With MVS, we obtain for Sn$_{2}$Y (Cmcm, #63) a density of states within about 0.2 eV of the Fermi level of 0.382 states/eV per atom.